Computed values

| Formula | System | Functional | Remark | Result |
|---|---|---|---|---|
| hydroxylated (101) surface of α-cristobalite SiO2, 4.9 OH nm⁻², all single silanols | reaction O-MoCl3(OH)* + H2O → O-MoCl2(OH)2* + HCl (co-reactant's ligand exchange; following O-H* + MoCl5 → O-MoCl4* + HCl and then O-MoCl4* + H2O → O-MoCl3(OH)* + HCl; the grafted Mo is bonded to one O of the surface), periodic surface cell, 1.63 nm² | HSE06-D3(BJ)//r²SCAN+rVV10 | r2SCAN+rVV10 missed its lab check on barriers | activation energy with respect to the adsorbed reactant 0.95 eV; saddle-point energy relative to the separated reactants -0.03 eV; activation energy of the reverse reaction starting from the adsorbed products 0.24 eV; Ea,overall incl. desorption (largest energy increase from any state to a later one) 1.26 eV |
| hydrogen-passivated (2×1) reconstruction of the silicon (001) surface, outside the reaction site | reaction PH3(g) → PH2* + H* (dissociative adsorption) at neighbouring atoms of two dimers in one row (bare Si and bare Si), periodic surface cell, 2.36 nm² | r²SCAN+rVV10 | this method missed its lab check on barriers | activation energy with respect to the adsorbed reactant 0.05 eV; saddle-point energy relative to the separated reactants -0.91 eV; activation energy of the reverse reaction 1.67 eV |
| bare Si0.5Ge0.5(100), with buckled dimers (p(2×2)) | reaction SiHCl3 → SiHCl2* + Cl*, 1.22 nm² cell | r²SCAN+rVV10 | this method missed its lab check on barriers; a lower path may exist; one random arrangement of the alloy | energy barrier with respect to the adsorbed state 0.29 eV; ETS − E(separated reactants) -0.16 eV |
| bare TiN(100) | reaction Ru(EtCp)2 → C14H17Ru* + H* (by C-H scission, on the surface's metal atoms; Ru(EtCp)2 = bis(ethylcyclopentadienyl)ruthenium), 1.16 nm² cell | RPBE//r²SCAN+rVV10 | r2SCAN+rVV10 missed its lab check on barriers; crowded by its periodic images; its electronic state is in doubt | energy barrier with respect to the adsorbed state 1.83 eV |